Simulation summary

BaPo (space group Fm-3m), temperature: 300, mass of: Ba, mass: 60.0; Boltzmann equation in the hybrid HSE06, with Ba's mass set to 60; average κL at 300 K (HSE06 BTE, one element's mass modified): 4.14 W m⁻¹ K⁻¹; lattice thermal conductivity along the most conductive direction at 300 K from the Boltzmann transport equation (HSE06, atomic mass of one element changed): 4.14 W m⁻¹ K⁻¹; smallest principal value of the HSE06 BTE lattice thermal conductivity tensor at 300 K with the mass of one element artificially altered: 4.14 W m⁻¹ K⁻¹; κL,max/κL,min at 300 K (HSE06 phonon BTE, mass of one element altered): 1.00; average κL without isotope scattering at 300 K (HSE06 BTE, one element's mass modified): 4.14 W m⁻¹ K⁻¹; mean relative phonon linewidth at 300 K (BTE, HSE06, one element's mass changed): 2.26 %
normal spinel MgAl2O4, temperature: 300, mass of: Mg, mass: 65.4; Boltzmann equation in the hybrid HSE06, with Mg's mass set to 65.4; average κL at 300 K (HSE06 BTE, one element's mass modified): 30.97 W m⁻¹ K⁻¹; lattice thermal conductivity along the most conductive direction at 300 K from the Boltzmann transport equation (HSE06, atomic mass of one element changed): 30.97 W m⁻¹ K⁻¹; smallest principal value of the HSE06 BTE lattice thermal conductivity tensor at 300 K with the mass of one element artificially altered: 30.97 W m⁻¹ K⁻¹; κL,max/κL,min at 300 K (HSE06 phonon BTE, mass of one element altered): 1.00; average κL without isotope scattering at 300 K (HSE06 BTE, one element's mass modified): 32.40 W m⁻¹ K⁻¹; mean relative phonon linewidth at 300 K (BTE, HSE06, one element's mass changed): 0.83 %
chalcopyrite BeGeAs2, temperature: 300, grain: 20, mass of: Be, mass: 65.4; Boltzmann equation in the hybrid HSE06, with Be's mass set to 65.4; average κL at 300 K (HSE06 BTE, one element's mass modified): 40.74 W m⁻¹ K⁻¹; lattice thermal conductivity along the most conductive direction at 300 K from the Boltzmann transport equation (HSE06, atomic mass of one element changed): 41.06 W m⁻¹ K⁻¹; smallest principal value of the HSE06 BTE lattice thermal conductivity tensor at 300 K with the mass of one element artificially altered: 40.09 W m⁻¹ K⁻¹; κL,max/κL,min at 300 K (HSE06 phonon BTE, mass of one element altered): 1.02; average κL without isotope scattering at 300 K (HSE06 BTE, one element's mass modified): 41.85 W m⁻¹ K⁻¹; mean relative phonon linewidth at 300 K (BTE, HSE06, one element's mass changed): 0.34 %
monoclinic Sn(SeO3)2 (space group P21/c), temperature: 300, grain: 50, mass of: Sn, mass: 47.9; Boltzmann equation in the hybrid HSE06, with Sn's mass set to 47.9; average κL at 300 K (HSE06 BTE, one element's mass modified): 4.41 W m⁻¹ K⁻¹; lattice thermal conductivity along the most conductive direction at 300 K from the Boltzmann transport equation (HSE06, atomic mass of one element changed): 5.64 W m⁻¹ K⁻¹; smallest principal value of the HSE06 BTE lattice thermal conductivity tensor at 300 K with the mass of one element artificially altered: 3.30 W m⁻¹ K⁻¹; κL,max/κL,min at 300 K (HSE06 phonon BTE, mass of one element altered): 1.71; average κL without isotope scattering at 300 K (HSE06 BTE, one element's mass modified): 4.44 W m⁻¹ K⁻¹; mean relative phonon linewidth at 300 K (BTE, HSE06, one element's mass changed): 2.02 %
monoclinic Ba2Cu2ThS5 (space group C2/m), temperature: 300, grain: 50, mass of: Th, mass: 45.0; Boltzmann equation in the hybrid HSE06, with Th's mass set to 45; average κL at 300 K (HSE06 BTE, one element's mass modified): 1.66 W m⁻¹ K⁻¹; lattice thermal conductivity along the most conductive direction at 300 K from the Boltzmann transport equation (HSE06, atomic mass of one element changed): 2.34 W m⁻¹ K⁻¹; smallest principal value of the HSE06 BTE lattice thermal conductivity tensor at 300 K with the mass of one element artificially altered: 1.24 W m⁻¹ K⁻¹; κL,max/κL,min at 300 K (HSE06 phonon BTE, mass of one element altered): 1.90; average κL without isotope scattering at 300 K (HSE06 BTE, one element's mass modified): 1.67 W m⁻¹ K⁻¹; mean relative phonon linewidth at 300 K (BTE, HSE06, one element's mass changed): 4.22 %
orthorhombic Tb2TeS2 (space group Pnma), temperature: 300, mass of: S, mass: 127.6; Boltzmann equation in the hybrid HSE06, with S's mass set to 127.6; average κL at 300 K (HSE06 BTE, one element's mass modified): 1.53 W m⁻¹ K⁻¹; lattice thermal conductivity along the most conductive direction at 300 K from the Boltzmann transport equation (HSE06, atomic mass of one element changed): 2.09 W m⁻¹ K⁻¹; smallest principal value of the HSE06 BTE lattice thermal conductivity tensor at 300 K with the mass of one element artificially altered: 1.16 W m⁻¹ K⁻¹; κL,max/κL,min at 300 K (HSE06 phonon BTE, mass of one element altered): 1.80; average κL without isotope scattering at 300 K (HSE06 BTE, one element's mass modified): 1.55 W m⁻¹ K⁻¹; mean relative phonon linewidth at 300 K (BTE, HSE06, one element's mass changed): 1.84 %
orthorhombic BaHo2O4 (space group Pnma), temperature: 300, mass of: O, mass: 38.4; Boltzmann equation in the hybrid HSE06, with O's mass set to 38.4; average κL at 300 K (HSE06 BTE, one element's mass modified): 3.81 W m⁻¹ K⁻¹; lattice thermal conductivity along the most conductive direction at 300 K from the Boltzmann transport equation (HSE06, atomic mass of one element changed): 6.02 W m⁻¹ K⁻¹; smallest principal value of the HSE06 BTE lattice thermal conductivity tensor at 300 K with the mass of one element artificially altered: 2.61 W m⁻¹ K⁻¹; κL,max/κL,min at 300 K (HSE06 phonon BTE, mass of one element altered): 2.30; average κL without isotope scattering at 300 K (HSE06 BTE, one element's mass modified): 3.82 W m⁻¹ K⁻¹; mean relative phonon linewidth at 300 K (BTE, HSE06, one element's mass changed): 2.23 %
rhombohedral CaHfN2 (space group R-3m), temperature: 300, mass of: Ca, mass: 7.0; Boltzmann equation in the hybrid HSE06, with Ca's mass set to 7; average κL at 300 K (HSE06 BTE, one element's mass modified): 15.34 W m⁻¹ K⁻¹; lattice thermal conductivity along the most conductive direction at 300 K from the Boltzmann transport equation (HSE06, atomic mass of one element changed): 17.36 W m⁻¹ K⁻¹; smallest principal value of the HSE06 BTE lattice thermal conductivity tensor at 300 K with the mass of one element artificially altered: 11.30 W m⁻¹ K⁻¹; κL,max/κL,min at 300 K (HSE06 phonon BTE, mass of one element altered): 1.54; average κL without isotope scattering at 300 K (HSE06 BTE, one element's mass modified): 15.53 W m⁻¹ K⁻¹; mean relative phonon linewidth at 300 K (BTE, HSE06, one element's mass changed): 1.93 %
monoclinic Ca3Ga2P4 (space group C2/c), temperature: 300, mass of: Ca, mass: 11.6; Boltzmann equation in the hybrid HSE06, with Ca's mass set to 11.6; average κL at 300 K (HSE06 BTE, one element's mass modified): 2.43 W m⁻¹ K⁻¹; lattice thermal conductivity along the most conductive direction at 300 K from the Boltzmann transport equation (HSE06, atomic mass of one element changed): 2.74 W m⁻¹ K⁻¹; smallest principal value of the HSE06 BTE lattice thermal conductivity tensor at 300 K with the mass of one element artificially altered: 1.89 W m⁻¹ K⁻¹; κL,max/κL,min at 300 K (HSE06 phonon BTE, mass of one element altered): 1.45; average κL without isotope scattering at 300 K (HSE06 BTE, one element's mass modified): 2.44 W m⁻¹ K⁻¹; mean relative phonon linewidth at 300 K (BTE, HSE06, one element's mass changed): 2.44 %
monoclinic La2Be2O5 (space group C2/c), temperature: 300, mass of: La, mass: 40.1; Boltzmann equation in the hybrid HSE06, with La's mass set to 40.1; average κL at 300 K (HSE06 BTE, one element's mass modified): 3.10 W m⁻¹ K⁻¹; lattice thermal conductivity along the most conductive direction at 300 K from the Boltzmann transport equation (HSE06, atomic mass of one element changed): 3.30 W m⁻¹ K⁻¹; smallest principal value of the HSE06 BTE lattice thermal conductivity tensor at 300 K with the mass of one element artificially altered: 2.93 W m⁻¹ K⁻¹; κL,max/κL,min at 300 K (HSE06 phonon BTE, mass of one element altered): 1.13; average κL without isotope scattering at 300 K (HSE06 BTE, one element's mass modified): 3.10 W m⁻¹ K⁻¹; mean relative phonon linewidth at 300 K (BTE, HSE06, one element's mass changed): 4.73 %
double perovskite Ba2MgWO6 (space group Fm-3m), temperature: 300, mass of: Mg, mass: 65.4; Boltzmann equation in the hybrid HSE06, with Mg's mass set to 65.4; average κL at 300 K (HSE06 BTE, one element's mass modified): 5.88 W m⁻¹ K⁻¹; lattice thermal conductivity along the most conductive direction at 300 K from the Boltzmann transport equation (HSE06, atomic mass of one element changed): 5.88 W m⁻¹ K⁻¹; smallest principal value of the HSE06 BTE lattice thermal conductivity tensor at 300 K with the mass of one element artificially altered: 5.88 W m⁻¹ K⁻¹; κL,max/κL,min at 300 K (HSE06 phonon BTE, mass of one element altered): 1.00; average κL without isotope scattering at 300 K (HSE06 BTE, one element's mass modified): 5.94 W m⁻¹ K⁻¹; mean relative phonon linewidth at 300 K (BTE, HSE06, one element's mass changed): 1.52 %
orthorhombic Mg2InAsN4 (space group Pmn21), temperature: 300, mass of: As, mass: 121.8; Boltzmann equation in the hybrid HSE06, with As's mass set to 121.8; average κL at 300 K (HSE06 BTE, one element's mass modified): 41.37 W m⁻¹ K⁻¹; lattice thermal conductivity along the most conductive direction at 300 K from the Boltzmann transport equation (HSE06, atomic mass of one element changed): 47.89 W m⁻¹ K⁻¹; smallest principal value of the HSE06 BTE lattice thermal conductivity tensor at 300 K with the mass of one element artificially altered: 31.71 W m⁻¹ K⁻¹; κL,max/κL,min at 300 K (HSE06 phonon BTE, mass of one element altered): 1.51; average κL without isotope scattering at 300 K (HSE06 BTE, one element's mass modified): 41.97 W m⁻¹ K⁻¹; mean relative phonon linewidth at 300 K (BTE, HSE06, one element's mass changed): 0.52 %
cubic pyrochlore Y2Ge2O7, temperature: 300, grain: 20, mass of: Ge, mass: 260.0; Boltzmann equation in the hybrid HSE06, with Ge's mass set to 260; average κL at 300 K (HSE06 BTE, one element's mass modified): 6.97 W m⁻¹ K⁻¹; lattice thermal conductivity along the most conductive direction at 300 K from the Boltzmann transport equation (HSE06, atomic mass of one element changed): 6.97 W m⁻¹ K⁻¹; smallest principal value of the HSE06 BTE lattice thermal conductivity tensor at 300 K with the mass of one element artificially altered: 6.97 W m⁻¹ K⁻¹; κL,max/κL,min at 300 K (HSE06 phonon BTE, mass of one element altered): 1.00; average κL without isotope scattering at 300 K (HSE06 BTE, one element's mass modified): 7.10 W m⁻¹ K⁻¹; mean relative phonon linewidth at 300 K (BTE, HSE06, one element's mass changed): 2.18 %
tetragonal BaCu2O2 (space group I41/amd), temperature: 300, mass of: Cu, mass: 16.0; Boltzmann equation in the hybrid HSE06, with Cu's mass set to 16; average κL at 300 K (HSE06 BTE, one element's mass modified): 3.29 W m⁻¹ K⁻¹; lattice thermal conductivity along the most conductive direction at 300 K from the Boltzmann transport equation (HSE06, atomic mass of one element changed): 3.94 W m⁻¹ K⁻¹; smallest principal value of the HSE06 BTE lattice thermal conductivity tensor at 300 K with the mass of one element artificially altered: 2.00 W m⁻¹ K⁻¹; κL,max/κL,min at 300 K (HSE06 phonon BTE, mass of one element altered): 1.97; average κL without isotope scattering at 300 K (HSE06 BTE, one element's mass modified): 3.33 W m⁻¹ K⁻¹; mean relative phonon linewidth at 300 K (BTE, HSE06, one element's mass changed): 6.26 %
beta-Ge3N4 (space group P63/m), temperature: 300, mass of: Ge, mass: 28.1; Boltzmann equation in the hybrid HSE06, with Ge's mass set to 28.1; average κL at 300 K (HSE06 BTE, one element's mass modified): 86.52 W m⁻¹ K⁻¹; lattice thermal conductivity along the most conductive direction at 300 K from the Boltzmann transport equation (HSE06, atomic mass of one element changed): 146.28 W m⁻¹ K⁻¹; smallest principal value of the HSE06 BTE lattice thermal conductivity tensor at 300 K with the mass of one element artificially altered: 56.65 W m⁻¹ K⁻¹; κL,max/κL,min at 300 K (HSE06 phonon BTE, mass of one element altered): 2.58; average κL without isotope scattering at 300 K (HSE06 BTE, one element's mass modified): 92.31 W m⁻¹ K⁻¹; mean relative phonon linewidth at 300 K (BTE, HSE06, one element's mass changed): 0.34 %
rhombohedral HgCdSeS (space group R3m), temperature: 300, mass of: Hg, mass: 112.4; Boltzmann equation in the hybrid HSE06, with Hg's mass set to 112.4; average κL at 300 K (HSE06 BTE, one element's mass modified): 2.73 W m⁻¹ K⁻¹; lattice thermal conductivity along the most conductive direction at 300 K from the Boltzmann transport equation (HSE06, atomic mass of one element changed): 2.82 W m⁻¹ K⁻¹; smallest principal value of the HSE06 BTE lattice thermal conductivity tensor at 300 K with the mass of one element artificially altered: 2.56 W m⁻¹ K⁻¹; κL,max/κL,min at 300 K (HSE06 phonon BTE, mass of one element altered): 1.10; average κL without isotope scattering at 300 K (HSE06 BTE, one element's mass modified): 2.75 W m⁻¹ K⁻¹; mean relative phonon linewidth at 300 K (BTE, HSE06, one element's mass changed): 4.25 %
tetragonal CrSnAsO6 (space group P42nm), temperature: 300, mass of: Sn, mass: 63.5; Boltzmann equation in the hybrid HSE06, with Sn's mass set to 63.5 (remark: without scattering by spins); average κL at 300 K (HSE06 BTE, one element's mass modified): 34.86 W m⁻¹ K⁻¹; lattice thermal conductivity along the most conductive direction at 300 K from the Boltzmann transport equation (HSE06, atomic mass of one element changed): 42.28 W m⁻¹ K⁻¹; smallest principal value of the HSE06 BTE lattice thermal conductivity tensor at 300 K with the mass of one element artificially altered: 31.14 W m⁻¹ K⁻¹; κL,max/κL,min at 300 K (HSE06 phonon BTE, mass of one element altered): 1.36; average κL without isotope scattering at 300 K (HSE06 BTE, one element's mass modified): 35.40 W m⁻¹ K⁻¹; κ_lat(300 K) along the a axis from the BTE with HSE06 force constants and mass substitution on one element: 31.14 W m⁻¹ K⁻¹
tetragonal Al2WO6 (space group P42/mnm), temperature: 300, grain: 20, mass of: Al, mass: 114.8; Boltzmann equation in the hybrid HSE06, with Al's mass set to 114.8; average κL at 300 K (HSE06 BTE, one element's mass modified): 12.64 W m⁻¹ K⁻¹; lattice thermal conductivity along the most conductive direction at 300 K from the Boltzmann transport equation (HSE06, atomic mass of one element changed): 12.92 W m⁻¹ K⁻¹; smallest principal value of the HSE06 BTE lattice thermal conductivity tensor at 300 K with the mass of one element artificially altered: 12.10 W m⁻¹ K⁻¹; κL,max/κL,min at 300 K (HSE06 phonon BTE, mass of one element altered): 1.07; average κL without isotope scattering at 300 K (HSE06 BTE, one element's mass modified): 12.68 W m⁻¹ K⁻¹; mean relative phonon linewidth at 300 K (BTE, HSE06, one element's mass changed): 1.98 %
rhombohedral Y6TeO12 (space group R-3), temperature: 300, mass of: Te, mass: 96.0; Boltzmann equation in the hybrid HSE06, with Te's mass set to 96; average κL at 300 K (HSE06 BTE, one element's mass modified): 5.74 W m⁻¹ K⁻¹; lattice thermal conductivity along the most conductive direction at 300 K from the Boltzmann transport equation (HSE06, atomic mass of one element changed): 6.68 W m⁻¹ K⁻¹; smallest principal value of the HSE06 BTE lattice thermal conductivity tensor at 300 K with the mass of one element artificially altered: 5.27 W m⁻¹ K⁻¹; κL,max/κL,min at 300 K (HSE06 phonon BTE, mass of one element altered): 1.27; average κL without isotope scattering at 300 K (HSE06 BTE, one element's mass modified): 5.74 W m⁻¹ K⁻¹; mean relative phonon linewidth at 300 K (BTE, HSE06, one element's mass changed): 1.75 %
tetragonal MgZn4Te5 (space group I-4), temperature: 300, mass of: Mg, mass: 65.4; Boltzmann equation in the hybrid HSE06, with Mg's mass set to 65.4; average κL at 300 K (HSE06 BTE, one element's mass modified): 12.72 W m⁻¹ K⁻¹; lattice thermal conductivity along the most conductive direction at 300 K from the Boltzmann transport equation (HSE06, atomic mass of one element changed): 12.86 W m⁻¹ K⁻¹; smallest principal value of the HSE06 BTE lattice thermal conductivity tensor at 300 K with the mass of one element artificially altered: 12.44 W m⁻¹ K⁻¹; κL,max/κL,min at 300 K (HSE06 phonon BTE, mass of one element altered): 1.03; average κL without isotope scattering at 300 K (HSE06 BTE, one element's mass modified): 13.03 W m⁻¹ K⁻¹; mean relative phonon linewidth at 300 K (BTE, HSE06, one element's mass changed): 1.03 %
tetragonal MgHgTe2 (space group I-42d), temperature: 300, mass of: Mg, mass: 200.6; Boltzmann equation in the hybrid HSE06, with Mg's mass set to 200.6; average κL at 300 K (HSE06 BTE, one element's mass modified): 1.93 W m⁻¹ K⁻¹; lattice thermal conductivity along the most conductive direction at 300 K from the Boltzmann transport equation (HSE06, atomic mass of one element changed): 1.93 W m⁻¹ K⁻¹; smallest principal value of the HSE06 BTE lattice thermal conductivity tensor at 300 K with the mass of one element artificially altered: 1.92 W m⁻¹ K⁻¹; κL,max/κL,min at 300 K (HSE06 phonon BTE, mass of one element altered): 1.01; average κL without isotope scattering at 300 K (HSE06 BTE, one element's mass modified): 1.94 W m⁻¹ K⁻¹; mean relative phonon linewidth at 300 K (BTE, HSE06, one element's mass changed): 3.50 %
monoclinic Ga2Al4O9 (space group C2/m), temperature: 300, mass of: Ga, mass: 27.0; Boltzmann equation in the hybrid HSE06, with Ga's mass set to 27; average κL at 300 K (HSE06 BTE, one element's mass modified): 25.69 W m⁻¹ K⁻¹; lattice thermal conductivity along the most conductive direction at 300 K from the Boltzmann transport equation (HSE06, atomic mass of one element changed): 30.39 W m⁻¹ K⁻¹; smallest principal value of the HSE06 BTE lattice thermal conductivity tensor at 300 K with the mass of one element artificially altered: 21.26 W m⁻¹ K⁻¹; κL,max/κL,min at 300 K (HSE06 phonon BTE, mass of one element altered): 1.43; average κL without isotope scattering at 300 K (HSE06 BTE, one element's mass modified): 25.77 W m⁻¹ K⁻¹; mean relative phonon linewidth at 300 K (BTE, HSE06, one element's mass changed): 0.84 %
rhombohedral Al3O3N (space group R-3m), temperature: 300, mass of: Al, mass: 69.7; Boltzmann equation in the hybrid HSE06, with Al's mass set to 69.7; average κL at 300 K (HSE06 BTE, one element's mass modified): 31.82 W m⁻¹ K⁻¹; lattice thermal conductivity along the most conductive direction at 300 K from the Boltzmann transport equation (HSE06, atomic mass of one element changed): 33.85 W m⁻¹ K⁻¹; smallest principal value of the HSE06 BTE lattice thermal conductivity tensor at 300 K with the mass of one element artificially altered: 30.81 W m⁻¹ K⁻¹; κL,max/κL,min at 300 K (HSE06 phonon BTE, mass of one element altered): 1.10; average κL without isotope scattering at 300 K (HSE06 BTE, one element's mass modified): 31.83 W m⁻¹ K⁻¹; mean relative phonon linewidth at 300 K (BTE, HSE06, one element's mass changed): 1.20 %
monoclinic La2OS2 (space group P21/c), temperature: 300, mass of: S, mass: 139.0; Boltzmann equation in the hybrid HSE06, with S's mass set to 139; average κL at 300 K (HSE06 BTE, one element's mass modified): 2.29 W m⁻¹ K⁻¹; lattice thermal conductivity along the most conductive direction at 300 K from the Boltzmann transport equation (HSE06, atomic mass of one element changed): 2.54 W m⁻¹ K⁻¹; smallest principal value of the HSE06 BTE lattice thermal conductivity tensor at 300 K with the mass of one element artificially altered: 1.90 W m⁻¹ K⁻¹; κL,max/κL,min at 300 K (HSE06 phonon BTE, mass of one element altered): 1.34; average κL without isotope scattering at 300 K (HSE06 BTE, one element's mass modified): 2.30 W m⁻¹ K⁻¹; mean relative phonon linewidth at 300 K (BTE, HSE06, one element's mass changed): 1.63 %
orthorhombic GaAlAsP (space group I212121), temperature: 300, mass of: As, mass: 31.0; Boltzmann equation in the hybrid HSE06, with As's mass set to 31; average κL at 300 K (HSE06 BTE, one element's mass modified): 43.24 W m⁻¹ K⁻¹; lattice thermal conductivity along the most conductive direction at 300 K from the Boltzmann transport equation (HSE06, atomic mass of one element changed): 45.94 W m⁻¹ K⁻¹; smallest principal value of the HSE06 BTE lattice thermal conductivity tensor at 300 K with the mass of one element artificially altered: 38.07 W m⁻¹ K⁻¹; κL,max/κL,min at 300 K (HSE06 phonon BTE, mass of one element altered): 1.21; average κL without isotope scattering at 300 K (HSE06 BTE, one element's mass modified): 44.28 W m⁻¹ K⁻¹; mean relative phonon linewidth at 300 K (BTE, HSE06, one element's mass changed): 0.52 %
orthorhombic MgB4 (space group Pnma), temperature: 300, mass of: Mg, mass: 6.1; Boltzmann equation in the hybrid HSE06, with Mg's mass set to 6.1; average κL at 300 K (HSE06 BTE, one element's mass modified): 31.04 W m⁻¹ K⁻¹; lattice thermal conductivity along the most conductive direction at 300 K from the Boltzmann transport equation (HSE06, atomic mass of one element changed): 38.23 W m⁻¹ K⁻¹; smallest principal value of the HSE06 BTE lattice thermal conductivity tensor at 300 K with the mass of one element artificially altered: 26.97 W m⁻¹ K⁻¹; κL,max/κL,min at 300 K (HSE06 phonon BTE, mass of one element altered): 1.42; average κL without isotope scattering at 300 K (HSE06 BTE, one element's mass modified): 32.59 W m⁻¹ K⁻¹; mean relative phonon linewidth at 300 K (BTE, HSE06, one element's mass changed): 0.94 %
orthorhombic BaSi6N8 (space group Imm2), temperature: 300, mass of: Ba, mass: 87.6; Boltzmann equation in the hybrid HSE06, with Ba's mass set to 87.6; average κL at 300 K (HSE06 BTE, one element's mass modified): 23.60 W m⁻¹ K⁻¹; average κL without isotope scattering at 300 K (HSE06 BTE, one element's mass modified): 24.01 W m⁻¹ K⁻¹; mean relative phonon linewidth at 300 K (BTE, HSE06, one element's mass changed): 0.57 %; wave-like tunneling fraction of κL at 300 K from the HSE06 Boltzmann transport equation with one element's atomic mass altered: 1.35 %; four-phonon scattering fraction for heat-carrying phonons at 300 K (BTE, HSE06, one element's mass changed): 5.6 %; median mean free path for heat conduction at 300 K from the phonon Boltzmann equation with HSE06 and a modified mass for one element: 49.7 nm
hexagonal Y3InN2 (space group P63/mmc), temperature: 300, mass of: In, mass: 27.0; Boltzmann equation in the hybrid HSE06, with In's mass set to 27 (remark: without scattering by electrons; metallic, and in good metals electrons carry most of the heat; the lattice part leaves out scattering by electrons, so may be too high); average κL at 300 K (HSE06 BTE, one element's mass modified): 8.75 W m⁻¹ K⁻¹; lattice thermal conductivity along the most conductive direction at 300 K from the Boltzmann transport equation (HSE06, atomic mass of one element changed): 10.55 W m⁻¹ K⁻¹; smallest principal value of the HSE06 BTE lattice thermal conductivity tensor at 300 K with the mass of one element artificially altered: 5.14 W m⁻¹ K⁻¹; κL,max/κL,min at 300 K (HSE06 phonon BTE, mass of one element altered): 2.05; average κL without isotope scattering at 300 K (HSE06 BTE, one element's mass modified): 8.75 W m⁻¹ K⁻¹; κ_lat(300 K) along the a axis from the BTE with HSE06 force constants and mass substitution on one element: 10.55 W m⁻¹ K⁻¹
spinel Sn3N4 (space group Fd-3m), temperature: 300, mass of: Sn, mass: 28.1; Boltzmann equation in the hybrid HSE06, with Sn's mass set to 28.1; average κL at 300 K (HSE06 BTE, one element's mass modified): 68.88 W m⁻¹ K⁻¹; lattice thermal conductivity along the most conductive direction at 300 K from the Boltzmann transport equation (HSE06, atomic mass of one element changed): 68.88 W m⁻¹ K⁻¹; smallest principal value of the HSE06 BTE lattice thermal conductivity tensor at 300 K with the mass of one element artificially altered: 68.88 W m⁻¹ K⁻¹; κL,max/κL,min at 300 K (HSE06 phonon BTE, mass of one element altered): 1.00; average κL without isotope scattering at 300 K (HSE06 BTE, one element's mass modified): 71.16 W m⁻¹ K⁻¹; mean relative phonon linewidth at 300 K (BTE, HSE06, one element's mass changed): 0.41 %